{"formula": "Bi2CdS4", "sg": "Fd-3m", "xc": "r²SCAN", "net magnetic moment [μB/atom]": 0.00}